First-principles data

Q: What does PET-OMat-S (machine-learned potential) give for Ge5Si3 in P3m1 (-1.2% uniaxial strain along [0001])?
A: The lowest zone-centre optic mode frequency (negative when imaginary) is 53.43 cm-1.

Q: What does PBEsol give for LaYAl2O6 in R32 ((0001)-plane biaxial strain: +2.4%, cell clamped out of plane)?
A: The lowest zone-centre optic mode frequency (negative when imaginary) is -79.15 cm-1, the average high-frequency dielectric constant is 4.507, the isotropically averaged refractive index n(λ → ∞) is 2.123 and the ne − no is -0.045.

Q: What does PET-OMat-S (machine-learned potential) give for ReMnAl2Pb2 in P-4m2?
A: The lowest zone-centre optic mode frequency (negative when imaginary) is 60.97 cm-1.

Q: What does Tersoff (force field) give for SiGe in Pmm2 (under biaxial strain of -1.5% in the (001) plane)?
A: The lowest zone-centre optic mode frequency (negative when imaginary) is 87.30 cm-1.

Task: estimate the MACE-MPA-0+D3(BJ) (machine-learned potential) result for LiPSe2 in Cm.
Answer: lowest zone-centre optic mode frequency (negative when imaginary) 53.28 cm-1

Q: What does PBEsol give for GaAlNP in P3m1 (+1.2% [11-20] uniaxial strain)?
A: The lowest zone-centre optic mode frequency (negative when imaginary) is 108.3 cm-1.

Q: What does r²SCAN give for WO3 in Pm-3m (under biaxial strain of -1% in the (001) plane)?
A: The lowest zone-centre optic mode frequency (negative when imaginary) is -299.6 cm-1.

Q: What does MACE-MPA-0 (machine-learned potential) give for In3GaAs3Bi in Amm2?
A: The lowest zone-centre optic mode frequency (negative when imaginary) is 25.45 cm-1.

Task: estimate the PBEsol result for Hf4Si3Ge in P2/m.
Answer: lowest zone-centre optic mode frequency (negative when imaginary) 37.86 cm-1

Task: estimate the SevenNet-0 (machine-learned potential) result for KFeZr2O6 in Amm2 (remark: not the ground state).
Answer: lowest zone-centre optic mode frequency (negative when imaginary) -77.34 cm-1

Task: estimate the MEAM (force field) result for Mn2FeCo in P4/mmm.
Answer: lowest zone-centre optic mode frequency (negative when imaginary) 174.5 cm-1

Task: estimate the PBE+D3(BJ) result for Hf2N2ClBr in Pmm2.
Answer: lowest zone-centre optic mode frequency (negative when imaginary) 58.71 cm-1

Q: What does SevenNet-0 (machine-learned potential) give for cubic ZrO2 in Fm-3m (under an applied pressure of 4 GPa)?
A: The lowest zone-centre optic mode frequency (negative when imaginary) is 215.0 cm-1.

Q: What does SevenNet-0+D3(BJ) (machine-learned potential) give for RbKBi2O4 in C2?
A: The lowest zone-centre optic mode frequency (negative when imaginary) is 60.11 cm-1.

Task: estimate the PBE result for AlRh2 in I4/mmm.
Answer: lowest zone-centre optic mode frequency (negative when imaginary) 114.4 cm-1

Task: estimate the MEAM (force field) result for B2 PdAl (under biaxial strain of -1% in the (110) plane).
Answer: lowest zone-centre optic mode frequency (negative when imaginary) 251.8 cm-1

Task: estimate the PBE result for Ba in P6_3/mmc.
Answer: lowest zone-centre optic mode frequency (negative when imaginary) 22.20 cm-1

Q: What does PBEsol give for a sheet of ScBCO (on the lattice of InBCO)?
A: The lowest zone-centre optic mode frequency (negative when imaginary) is -133.9 cm-1.

Q: What does PBEsol give for NaCuSe in P4/nmm (+1.2% [110] uniaxial strain)?
A: The lowest zone-centre optic mode frequency (negative when imaginary) is 46.07 cm-1.

Q: What does PET-MAD-S 1.6 (machine-learned potential) give for a two-dimensional structure of BiCl3?
A: The lowest zone-centre optic mode frequency (negative when imaginary) is 36.51 cm-1.

Task: estimate the PBEsol result for RbK5Br6 in C2/m.
Answer: lowest zone-centre optic mode frequency (negative when imaginary) 54.33 cm-1

Q: What does SevenNet-l3i5 (machine-learned potential) give for Cd4Ni2Se3Te3 in Pm?
A: The lowest zone-centre optic mode frequency (negative when imaginary) is 11.10 cm-1.

Q: What does SCC-DFTB (tight binding) give for open-framework Si (Si24) in Cmcm (under biaxial strain of -2.25% in the (001) plane)?
A: The lowest zone-centre optic mode frequency (negative when imaginary) is 61.26 cm-1.

Q: What does SevenNet-l3i5 (machine-learned potential) give for PtAuSi2 in P2_1/m?
A: The lowest zone-centre optic mode frequency (negative when imaginary) is 18.34 cm-1.

Q: What does PET-OMat-S (machine-learned potential) give for Pd4GeSi3 in R3?
A: The lowest zone-centre optic mode frequency (negative when imaginary) is 66.19 cm-1.

Q: What does PBEsol give for Pb2ZrTiO6 in Fm-3m?
A: The lowest zone-centre optic mode frequency (negative when imaginary) is -141.8 cm-1.

Task: estimate the PBEsol result for fcc YH3 ((001)-plane biaxial strain: +2.4%, cell clamped out of plane).
Answer: lowest zone-centre optic mode frequency (negative when imaginary) -265.4 cm-1

Task: estimate the PET-OMAD-S (machine-learned potential) result for Zr3N in R-3c (under biaxial strain of -2.25% in the (0001) plane).
Answer: lowest zone-centre optic mode frequency (negative when imaginary) 108.3 cm-1

Q: What does EAM (force field) give for TiCu2Al in P4mm (remark: doubtful: it relaxed to a cell whose proportions differ from the given one's by over 8%)?
A: The lowest zone-centre optic mode frequency (negative when imaginary) is 151.4 cm-1.

Q: What does MACE-MPA-0 (machine-learned potential) give for HfW2Mo3C6 in P3m1?
A: The lowest zone-centre optic mode frequency (negative when imaginary) is 51.46 cm-1.

Task: estimate the MACE-MPA-0 (machine-learned potential) result for CHf2O6 in C222.
Answer: lowest zone-centre optic mode frequency (negative when imaginary) -74.25 cm-1

Q: What does PET-OMAD-S (machine-learned potential) give for hcp Cd in P63/mmc?
A: The lowest zone-centre optic mode frequency (negative when imaginary) is 31.75 cm-1.